Relaxed structures from a DFT study of Re on W's site at the 1/2⟨111⟩ 71° mixed dislocation in W (Im-3m)

They can include metastable forms and reference structures, such as a clean host or a free molecule. Learned potentials proposed many of the starting structures, and made any amorphous part.

The defect in the dipole's cell (ReW608), relaxed in PBEsol with the first 414 atoms held:
609
Lattice="37.532 0 -0.4553 1.2473 31.2353 0.4388 0 0 8.1959" pbc="T T T"
W 36.922 8.81 -0.157
W 33.022 10.916 -0.154
W 36.726 13.341 -0.213
W 25.342 1.913 -0.13
W 33.29 2.059 -0.055
W 29.279 4.149 -0.1
W 21.42 4.219 -0.142
W 37.208 4.397 -0.07
W 25.363 6.362 -0.116
W 33.159 6.452 -0.11
W 17.566 6.561 -0.118
W 29.231 8.595 -0.12
W 21.526 8.669 -0.101
W 25.385 10.83 -0.106
W 17.797 11.057 -0.054
W 37.399 0.061 0.01
W 13.908 8.953 -0.039
W 6.756 9.249 0.12
W 10.371 11.446 0.058
W 6.653 13.708 0.131
W 2.994 11.273 0.212
W 3.523 6.744 0.343
W 3.838 2.419 0.469
W 7.911 0.322 0.568
W 7.907 4.784 0.565
W 15.943 0.062 0.672
W 20.04 2.066 0.737
W 11.978 2.424 0.666
W 35.546 11.012 0.735
W 27.98 1.911 0.811
W 24.043 4.155 0.781
W 31.907 4.207 0.823
W 16.131 4.413 0.751
W 27.957 6.356 0.797
W 20.171 6.474 0.792
W 35.771 6.537 0.798
W 12.288 6.76 0.789
W 24.091 8.611 0.802
W 31.803 8.641 0.783
W 16.423 8.842 0.838
W 27.934 10.818 0.79
W 20.313 10.959 0.836
W 35.968 2.169 0.872
W 12.826 11.303 0.92
W 16.62 13.393 0.892
W 9.076 9.259 1.008
W 9.16 13.718 0.997
W 12.926 15.843 0.955
W 9.161 18.182 1.005
W 5.337 20.39 1.029
W 12.977 20.359 0.983
W 1.452 22.523 1.033
W 9.16 22.655 1.008
W 13.052 24.835 1.013
W 5.264 24.85 1.003
W 1.271 26.945 0.972
W 9.16 27.111 1.008
W 5.193 29.272 0.968
W 13.122 29.267 1.047
W 5.451 11.428 1.072
W 1.678 13.475 1.123
W 5.385 15.907 1.051
W 1.591 18.018 1.079
W 1.912 8.925 1.174
W 2.36 4.516 1.311
W 6.277 6.861 1.318
W 33.258 31.059 1.315
W 2.561 0.18 1.399
W 6.558 2.53 1.437
W 37.383 29.07 1.386
W 10.575 0.283 1.526
W 37.806 20.226 1.523
W 37.581 24.701 1.46
W 14.682 2.297 1.61
W 10.719 4.663 1.593
W 34.229 13.221 1.635
W 37.92 15.684 1.569
W 22.698 1.971 1.667
W 30.627 1.967 1.747
W 26.66 4.128 1.707
W 18.784 4.309 1.671
W 34.549 4.293 1.742
W 22.768 6.404 1.702
W 30.556 6.389 1.712
W 14.949 6.658 1.708
W 26.66 8.584 1.707
W 18.968 8.748 1.732
W 34.368 8.715 1.682
W 30.483 10.849 1.685
W 22.843 10.88 1.731
W 11.452 9.096 1.848
W 15.3 11.17 1.795
W 19.111 13.28 1.779
W 15.421 15.735 1.838
W 7.911 11.514 1.931
W 11.654 13.638 1.864
W 7.902 15.95 1.929
W 11.69 18.141 1.892
W 15.507 20.279 1.878
W 7.886 20.421 1.924
W 4.017 22.598 1.932
W 11.729 22.629 1.912
W 15.649 24.765 1.923
W 7.863 24.883 1.917
W 3.912 27.032 1.891
W 11.777 27.084 1.933
W 7.839 29.327 1.903
W 4.376 9.074 2.019
W 4.16 13.613 1.998
W 4.102 18.114 1.963
W 15.78 29.173 1.978
W 19.877 31.177 2.043
W 0.517 11.131 2.072
W 0.861 6.637 2.158
W 35.952 31.177 2.249
W 5.245 0.282 2.342
W 1.129 2.289 2.257
W 5.096 4.655 2.27
W 9.261 2.533 2.429
W 13.256 0.18 2.469
W 17.369 2.176 2.541
W 9.531 6.867 2.54
W 36.726 13.341 2.519
W 25.342 1.913 2.602
W 29.279 4.149 2.632
W 21.42 4.219 2.59
W 13.451 4.529 2.555
W 25.363 6.362 2.616
W 33.159 6.452 2.622
W 17.566 6.561 2.614
W 29.231 8.595 2.612
W 21.526 8.669 2.631
W 36.922 8.81 2.575
W 25.385 10.83 2.626
W 33.022 10.916 2.578
W 37.399 0.061 2.742
W 33.29 2.059 2.677
W 37.208 4.397 2.662
W 13.908 8.953 2.693
W 17.797 11.057 2.678
W 14.137 13.515 2.74
W 10.371 11.446 2.79
W 10.42 15.925 2.807
W 14.206 18.062 2.78
W 6.628 18.173 2.849
W 10.435 20.409 2.82
W 6.588 22.644 2.835
W 14.294 22.57 2.815
W 2.66 24.786 2.824
W 10.456 24.877 2.831
W 6.541 27.09 2.815
W 2.529 29.18 2.769
W 10.478 29.326 2.844
W 6.756 9.249 2.852
W 2.994 11.273 2.944
W 6.653 13.708 2.863
W 2.88 15.809 2.904
W 2.798 20.323 2.869
W 14.401 27.02 2.856
W 3.523 6.744 3.075
W 3.838 2.419 3.201
W 7.911 0.322 3.3
W 7.907 4.784 3.297
W 15.943 0.062 3.404
W 11.978 2.424 3.398
W 27.98 1.911 3.543
W 20.04 2.066 3.469
W 24.043 4.155 3.513
W 16.131 4.413 3.483
W 27.957 6.356 3.529
W 20.171 6.474 3.524
W 35.771 6.537 3.53
W 12.288 6.76 3.521
W 24.091 8.611 3.534
W 31.803 8.641 3.515
W 27.934 10.818 3.522
W 35.546 11.012 3.467
W 35.968 2.169 3.604
W 31.907 4.207 3.555
W 16.423 8.842 3.57
W 20.313 10.959 3.568
W 16.62 13.393 3.624
W 9.076 9.259 3.741
W 12.826 11.303 3.652
W 9.16 13.718 3.729
W 12.926 15.843 3.687
W 9.161 18.182 3.737
W 12.977 20.359 3.715
W 9.16 22.655 3.74
W 13.052 24.835 3.745
W 5.264 24.85 3.735
W 1.271 26.945 3.704
W 9.16 27.111 3.74
W 5.193 29.272 3.7
W 5.451 11.428 3.804
W 5.385 15.907 3.783
W 1.591 18.018 3.811
W 5.337 20.39 3.761
W 1.452 22.523 3.765
W 13.122 29.267 3.779
W 1.912 8.925 3.906
W 1.678 13.475 3.855
W 2.36 4.516 4.043
W 6.277 6.861 4.05
W 33.258 31.059 4.047
W 2.561 0.18 4.131
W 37.383 29.07 4.118
W 6.558 2.53 4.169
W 37.581 24.701 4.192
W 10.576 0.283 4.258
W 14.682 2.297 4.342
W 10.719 4.663 4.325
W 37.92 15.684 4.301
W 37.806 20.226 4.255
W 22.698 1.971 4.399
W 26.66 4.128 4.439
W 18.784 4.309 4.403
W 22.768 6.404 4.434
W 30.556 6.389 4.444
W 14.949 6.658 4.44
W 26.66 8.584 4.439
W 34.368 8.715 4.414
W 30.483 10.849 4.417
W 34.229 13.221 4.367
W 30.627 1.967 4.479
W 34.549 4.293 4.474
W 18.968 8.748 4.464
W 22.843 10.88 4.463
W 15.3 11.17 4.526
W 19.111 13.28 4.511
W 11.452 9.096 4.58
W 11.655 13.638 4.596
W 15.421 15.735 4.57
W 11.69 18.141 4.624
W 15.507 20.279 4.61
W 11.729 22.629 4.644
W 7.863 24.883 4.649
W 3.912 27.032 4.623
W 7.839 29.327 4.635
W 7.911 11.514 4.663
W 4.16 13.613 4.73
W 7.902 15.95 4.661
W 4.102 18.114 4.695
W 7.886 20.421 4.656
W 4.017 22.598 4.664
W 15.649 24.765 4.655
W 11.777 27.084 4.665
W 15.78 29.173 4.71
W 4.376 9.074 4.751
W 0.517 11.131 4.804
W 19.877 31.177 4.775
W 0.861 6.637 4.89
W 1.129 2.289 4.989
W 5.096 4.655 5.002
W 35.952 31.177 4.981
W 5.245 0.282 5.074
W 13.256 0.18 5.201
W 9.261 2.533 5.161
W 25.342 1.913 5.334
W 17.369 2.176 5.273
W 21.42 4.219 5.322
W 13.451 4.529 5.287
W 25.363 6.362 5.348
W 17.566 6.561 5.346
W 9.53 6.866 5.272
W 29.231 8.595 5.344
W 36.922 8.81 5.307
W 33.022 10.916 5.31
W 36.726 13.341 5.251
W 33.29 2.059 5.409
W 29.279 4.149 5.364
W 37.207 4.397 5.394
W 33.159 6.452 5.354
W 21.526 8.669 5.363
W 13.908 8.953 5.425
W 25.385 10.83 5.358
W 17.797 11.057 5.41
W 37.399 0.061 5.474
W 10.371 11.446 5.522
W 14.137 13.515 5.472
W 10.42 15.925 5.539
W 14.206 18.062 5.511
W 14.294 22.57 5.547
W 6.541 27.09 5.547
W 2.529 29.18 5.501
W 6.756 9.249 5.584
W 6.653 13.708 5.595
W 2.88 15.809 5.636
W 6.628 18.173 5.581
W 2.798 20.323 5.601
W 10.435 20.409 5.552
W 6.588 22.644 5.567
W 2.66 24.786 5.556
W 10.456 24.877 5.563
W 14.401 27.02 5.588
W 10.478 29.326 5.576
W 2.994 11.273 5.676
W 3.523 6.744 5.807
W 3.838 2.419 5.933
W 7.911 0.322 6.032
W 7.907 4.784 6.029
W 15.943 0.062 6.136
W 11.978 2.424 6.13
W 20.04 2.066 6.201
W 24.043 4.155 6.245
W 16.131 4.413 6.215
W 31.803 8.641 6.246
W 35.546 11.012 6.199
W 27.98 1.911 6.275
W 35.968 2.169 6.336
W 31.907 4.207 6.287
W 27.957 6.356 6.261
W 20.171 6.474 6.256
W 35.771 6.537 6.262
W 12.288 6.76 6.253
W 24.091 8.611 6.266
W 16.423 8.842 6.302
W 27.934 10.818 6.254
W 20.313 10.959 6.3
W 12.826 11.303 6.384
W 16.62 13.393 6.356
W 12.926 15.843 6.419
W 12.977 20.359 6.447
W 1.271 26.945 6.436
W 5.193 29.272 6.432
W 9.076 9.26 6.472
W 5.451 11.428 6.536
W 9.16 13.718 6.46
W 5.385 15.907 6.515
W 1.591 18.018 6.543
W 9.161 18.182 6.469
W 5.337 20.39 6.493
W 1.452 22.523 6.497
W 9.16 22.655 6.472
W 13.052 24.835 6.477
W 5.264 24.85 6.467
W 9.16 27.111 6.472
W 13.122 29.267 6.511
W 1.912 8.925 6.638
W 1.678 13.475 6.587
W 2.36 4.516 6.775
W 6.277 6.861 6.782
W 33.258 31.059 6.779
W 2.561 0.18 6.863
W 6.558 2.53 6.901
W 37.581 24.701 6.924
W 37.383 29.07 6.85
W 10.575 0.283 6.99
W 37.92 15.684 7.033
W 37.806 20.226 6.987
W 22.698 1.971 7.132
W 14.682 2.297 7.074
W 18.784 4.309 7.135
W 10.719 4.663 7.057
W 34.368 8.715 7.146
W 30.483 10.849 7.149
W 34.229 13.221 7.099
W 30.627 1.967 7.211
W 26.66 4.128 7.171
W 34.549 4.293 7.206
W 22.768 6.404 7.166
W 30.556 6.389 7.176
W 14.949 6.658 7.172
W 26.66 8.584 7.171
W 18.968 8.748 7.196
W 22.843 10.88 7.195
W 19.111 13.28 7.243
W 11.452 9.096 7.312
W 15.3 11.17 7.259
W 11.654 13.638 7.328
W 15.421 15.735 7.302
W 15.507 20.279 7.342
W 7.911 11.514 7.395
W 7.902 15.95 7.393
W 4.102 18.114 7.427
W 11.69 18.141 7.356
W 7.886 20.421 7.388
W 4.017 22.598 7.396
W 11.729 22.629 7.376
W 15.649 24.765 7.387
W 7.863 24.883 7.381
W 3.912 27.032 7.355
W 11.777 27.084 7.397
W 15.78 29.173 7.442
W 7.839 29.327 7.367
W 4.376 9.074 7.483
W 0.517 11.131 7.536
W 4.16 13.613 7.462
W 19.877 31.177 7.507
W 0.861 6.637 7.622
W 1.129 2.289 7.721
W 5.096 4.655 7.734
W 35.952 31.177 7.713
W 5.245 0.282 7.806
W 13.256 0.18 7.933
W 9.261 2.532 7.893
W 17.369 2.176 8.005
W 13.451 4.529 8.019
W 9.531 6.866 8.004
W 14.137 13.515 8.204
W 14.206 18.062 8.244
W 2.529 29.18 8.234
W 10.42 15.925 8.271
W 6.628 18.173 8.313
W 2.798 20.323 8.333
W 10.435 20.409 8.284
W 6.588 22.644 8.299
W 14.294 22.57 8.279
W 2.66 24.786 8.288
W 10.456 24.877 8.295
W 14.401 27.02 8.32
W 6.541 27.09 8.279
W 10.478 29.326 8.308
W 2.88 15.809 8.368
W 29.192 13.066 -0.136
W 21.614 13.177 -0.066
W 26.321 24.352 0.176
W 22.374 26.707 0.161
W 22.567 31.056 0.245
W 26.563 28.703 0.288
W 30.729 26.587 0.448
W 30.574 30.957 0.373
W 34.692 28.951 0.457
W 35.301 20.109 0.642
W 34.96 24.602 0.556
W 35.431 15.555 0.689
W 31.658 17.631 0.715
W 31.43 22.171 0.691
W 24.13 13.098 0.822
W 31.717 13.126 0.751
W 27.918 15.29 0.784
W 27.907 19.726 0.78
W 20.399 15.503 0.875
W 24.162 17.595 0.85
W 16.709 17.96 0.935
W 20.519 20.069 0.918
W 24.366 22.14 0.856
W 16.852 22.491 0.982
W 20.875 24.58 1.005
W 17.037 26.93 1.043
W 25.11 26.567 1.123
W 21.141 28.941 1.105
W 25.246 30.954 1.19
W 29.263 28.708 1.28
W 29.552 24.379 1.402
W 33.462 26.724 1.404
W 33.902 22.316 1.538
W 34.14 17.766 1.59
W 30.363 19.821 1.639
W 26.659 13.057 1.709
W 30.435 15.334 1.661
W 26.658 17.524 1.714
W 26.733 21.971 1.703
W 22.894 15.395 1.758
W 19.2 17.846 1.821
W 22.994 19.934 1.79
W 19.397 22.397 1.875
W 23.539 24.476 1.926
W 19.692 26.825 1.963
W 23.847 28.809 2.05
W 27.909 30.916 2.147
W 27.918 26.452 2.155
W 31.983 28.822 2.247
W 36.145 26.842 2.33
W 36.429 22.428 2.415
W 32.3 24.495 2.372
W 32.939 15.432 2.541
W 36.626 17.898 2.472
W 32.821 19.971 2.501
W 29.192 13.067 2.597
W 25.4 15.313 2.64
W 29.165 17.535 2.58
W 29.051 21.995 2.596
W 21.614 13.177 2.666
W 17.91 15.62 2.723
W 21.682 17.722 2.706
W 25.446 19.791 2.653
W 21.913 22.285 2.748
W 18.023 20.183 2.768
W 18.256 24.678 2.831
W 26.302 24.363 2.913
W 22.374 26.706 2.893
W 18.453 29.062 2.905
W 26.562 28.702 3.02
W 22.566 31.057 2.977
W 30.574 30.957 3.105
W 30.727 26.585 3.18
W 34.692 28.951 3.189
W 34.96 24.602 3.287
W 35.432 15.555 3.421
W 31.658 17.631 3.446
W 35.301 20.109 3.373
W 31.435 22.169 3.426
W 31.717 13.126 3.482
W 27.918 15.29 3.515
W 27.904 19.728 3.514
W 24.13 13.098 3.553
W 20.399 15.504 3.607
W 24.165 17.6 3.582
W 20.519 20.069 3.649
W 24.367 22.139 3.594
W 16.709 17.96 3.667
W 16.852 22.491 3.713
W 20.874 24.581 3.737
W 17.038 26.93 3.775
W 21.141 28.94 3.837
W 25.112 26.567 3.858
W 25.246 30.954 3.921
W 29.263 28.708 4.012
W 29.552 24.376 4.135
W 33.462 26.724 4.136
W 34.14 17.766 4.322
W 33.904 22.315 4.27
W 26.659 13.057 4.441
W 30.435 15.334 4.394
W 26.66 17.523 4.449
W 30.362 19.818 4.374
W 26.733 21.969 4.445
W 22.893 15.394 4.49
W 22.992 19.935 4.524
W 19.2 17.846 4.553
W 19.398 22.397 4.606
W 23.539 24.477 4.658
W 19.692 26.826 4.695
W 23.847 28.81 4.783
W 27.917 26.449 4.887
W 27.909 30.915 4.879
W 31.983 28.822 4.978
W 36.429 22.428 5.147
W 32.303 24.496 5.103
W 36.145 26.842 5.062
W 36.626 17.898 5.204
W 32.821 19.969 5.234
W 29.192 13.067 5.328
W 32.939 15.432 5.273
W 29.167 17.532 5.312
W 29.048 21.998 5.335
W 21.614 13.177 5.398
W 25.4 15.313 5.371
W 21.682 17.723 5.437
W 25.444 19.789 5.387
W 17.91 15.62 5.454
W 18.023 20.183 5.499
W 21.911 22.286 5.481
W 18.255 24.678 5.563
W 22.376 26.706 5.625
W 18.453 29.062 5.637
W 26.305 24.351 5.654
W 22.566 31.057 5.709
W 26.563 28.702 5.752
W 30.575 30.957 5.837
W 30.73 26.587 5.91
W 34.692 28.951 5.921
W 34.961 24.602 6.02
W 35.301 20.109 6.105
W 31.717 13.126 6.214
W 27.919 15.29 6.248
W 35.431 15.555 6.153
W 31.658 17.631 6.179
W 27.904 19.726 6.244
W 31.435 22.17 6.158
W 24.13 13.098 6.286
W 20.399 15.504 6.339
W 24.165 17.6 6.315
W 24.368 22.143 6.327
W 16.709 17.96 6.399
W 20.519 20.069 6.382
W 16.853 22.491 6.445
W 20.874 24.581 6.47
W 17.038 26.93 6.507
W 25.113 26.564 6.591
W 21.141 28.941 6.569
W 29.263 28.709 6.744
W 25.246 30.954 6.653
W 29.568 24.385 6.864
W 33.462 26.724 6.868
W 33.904 22.315 7.003
W 30.435 15.333 7.126
W 34.14 17.766 7.054
W 30.361 19.821 7.106
W 26.659 13.057 7.173
W 22.893 15.393 7.222
W 26.659 17.523 7.18
Re 26.723 21.946 7.175
W 19.199 17.846 7.285
W 22.993 19.935 7.255
W 19.397 22.397 7.339
W 23.541 24.474 7.39
W 19.692 26.826 7.427
W 23.846 28.811 7.514
W 27.919 26.448 7.618
W 27.909 30.916 7.611
W 31.983 28.822 7.711
W 32.303 24.496 7.837
W 36.145 26.842 7.794
W 36.626 17.898 7.936
W 36.428 22.428 7.88
W 32.939 15.432 8.005
W 29.165 17.535 8.044
W 32.821 19.97 7.965
W 25.4 15.313 8.103
W 25.448 19.795 8.117
W 29.032 22.011 8.051
W 17.91 15.62 8.187
W 21.681 17.723 8.168
W 18.023 20.183 8.232
W 21.911 22.285 8.213
W 18.256 24.678 8.295
W 18.453 29.062 8.369
